TASK on r2SCAN geometries predicts that ZnTe:P (F-43m, N_P = 2.8×10²⁰ cm⁻³, 1.56% of Te sites) (periodic doping, neutral charge state, lattice vectors held at pristine r2SCAN+rVV10 values, SOC off) (remark: the same calculation in HSE06 missed its lab check) has a band-filling shift of the absorption edge for as many holes in the rigid bands of the dopant-free host of 0.199 eV, a rigid-band optical mass of the undoped host at the same hole density of 0.507 m_0 and an unscreened ħω_p (undoped host, rigid bands, same hole concentration) of 0.869 eV.
TASK on r2SCAN geometries predicts that InSb (F-43m) with Mg on 3.12% of the In sites (4.5×10²⁰ cm⁻³) (periodic array of neutral dopants, at the undoped r2SCAN+rVV10 lattice, no spin-orbit coupling) (remark: the same calculation in HSE06 missed its lab check) has a blue shift of the absorption edge of 0.481 eV, a hole optical effective mass of 0.374 m_0 and an intraband plasma frequency of 1.29 eV.
r²SCAN gives CdTe:Br (F-43m, N_Br = 9.0×10²⁰ cm⁻³, 6.25% of Te sites) (periodic doping, neutral charge state, lattice vectors held at pristine r2SCAN+rVV10 values, SOC off) (remark: the same calculation in HSE06 missed its lab check) a shift of the absorption onset to higher energy on filling the rigid bands of the undoped host with as many electrons of 1.275 eV, an optical effective mass of the undoped host in the rigid-band approximation at the same electron concentration of 0.368 m_0 and a bare plasma energy for the same number of electrons in the rigid bands of the undoped host of 1.84 eV.
LAK on r2SCAN geometries predicts that ZnTe:Na (F-43m, N_Na = 5.6×10²⁰ cm⁻³, 3.12% of Zn sites) (periodic doping, neutral charge state, lattice vectors held at pristine r2SCAN+rVV10 values, SOC off) (remark: the same calculation in HSE06 missed its lab check) has a band-filling shift of the absorption edge for as many holes in the rigid bands of the dopant-free host of 0.291 eV, a rigid-band optical mass of the undoped host at the same hole density of 0.528 m_0 and an unscreened ħω_p (undoped host, rigid bands, same hole concentration) of 1.21 eV.
TASK on r2SCAN geometries gives GaAs (F-43m) with Hg on 6.25% of the Ga sites (1.4×10²¹ cm⁻³) (periodic array of neutral dopants, at the undoped r2SCAN lattice, no spin-orbit coupling) (remark: the same calculation in HSE06 missed its lab check) a blue shift of the absorption edge of 0.422 eV.
r²SCAN predicts that GaSb:Cd (F-43m, N_Cd = 2.7×10²⁰ cm⁻³, 1.56% of Ga sites) (periodic doping, neutral charge state, lattice vectors held at pristine r2SCAN+rVV10 values, SOC off) (remark: the same calculation in HSE06 missed its lab check) has a band-filling shift of the absorption edge for as many holes in the rigid bands of the dopant-free host of 0.307 eV, a rigid-band optical mass of the undoped host at the same hole density of 0.304 m_0 and an unscreened ħω_p (undoped host, rigid bands, same hole concentration) of 1.12 eV.
r²SCAN predicts that MgZnO2 (Pmc21) with Ce on 6.25% of the Mg sites (1.3×10²¹ cm⁻³) (ordered alloy, periodic array of neutral dopants, at the undoped r2SCAN lattice, no spin-orbit coupling) (remark: the same calculation in HSE06 missed its lab check; dopant states pin the Fermi level, so the carrier count is an estimate) has a shift of the absorption onset to higher energy on filling the rigid bands of the undoped host with as many electrons of 1.018 eV, an optical effective mass of the undoped host in the rigid-band approximation at the same electron concentration of 0.488 m_0 and a bare plasma energy for the same number of electrons in the rigid bands of the undoped host of 1.78 eV.
LAK on r2SCAN geometries predicts that Zn2SnO4 (P4122) with 6.25% of the Zn sites occupied by Al (1.5×10²¹ cm⁻³) (neutral dopant in a periodic supercell, site coordinated by 6 O, undoped r2SCAN lattice parameters, site symmetry 2, without SOC) (remark: the same calculation in HSE06 missed its lab check) has a shift of the absorption onset to higher energy on filling the rigid bands of the undoped host with as many electrons of 1.357 eV, an optical effective mass of the undoped host in the rigid-band approximation at the same electron concentration of 0.466 m_0 and a bare plasma energy for the same number of electrons in the rigid bands of the undoped host of 2.14 eV.